First-principles data

crystal; space group; system; functional; result
monoclinic Cr2Ta2C3 (chromium tantalum carbide); C2/m; (010) biaxial strain, ε = +3%; r2SCAN; "lattice parameter a 10.64 Å; b 2.976 Å; c-axis lattice parameter 5.303 Å; ρ 10.53 g/cc; average distance from each atom to its closest neighbor 2.046 Å; shortest Cr–neighbor distance in the first coordination shell 1.970 Å"
La2PdZnAs2O2; P-4m2; -; PBEsol; lowest ω_opt(Γ) (< 0 if imaginary) 61.63 cm^-1
orthorhombic FrRb3Br4 (francium rubidium bromide); Cmmm; -; PET-MAD-S 1.6 (machine-learned potential); "isotropic shear modulus μ (Hill approximation) 6.22 GPa; Young's modulus (Voigt–Reuss–Hill average) 15.73 GPa; Poisson's ratio (Hill) 0.264; longitudinal wave velocity of the polycrystalline aggregate 2.291 km/s; aggregate shear-wave velocity VS 1.297 km/s; Debye temperature from elastic constants 120.9 K"
PbFCl-type LaSeF; P4/nmm; -; r²SCAN+D3(BJ); direction-averaged hole mass mh (harmonic mean) 0.494 mₑ
tetragonal intermetallic Ti3Pt4; I4/mmm; -; PBEsol; "elastic stiffness coefficient c33 320.2 GPa; elastic stiffness coefficient c44 87.95 GPa; Poisson's ratio (Hill) 0.356"
rutile SnO2; -; -4.5% strain applied along the [110] axis; r2SCAN; average transverse strain 0.735 %
rhombohedral MgCdO2 (magnesium cadmium oxide); R-3m; (0001) biaxial strain, ε = +1%; PET-OMat-S (machine-learned potential); "energy difference ΔE with respect to the unstrained lattice 1.829 meV/atom; half-trace of the in-plane stress tensor (compression negative) 2.473 GPa"
orthorhombic Mo2VSi6 (molybdenum vanadium silicide); C222; -; PET-OMat-S (machine-learned potential); lowest ω_opt(Γ) (< 0 if imaginary) 177.8 cm^-1